| Crystal | System | Method | Mean Bader charge of Zn [e] | Mean Bader charge of O [e] | Mean Bader charge of S [e] |
|---|---|---|---|---|---|
| zinc blende ZnO with S on 8.33% of the anion sites | stress-free, Zn48O44S4 cell | r2SCAN+rVV10 | 1.25 | -1.28 | -0.99 |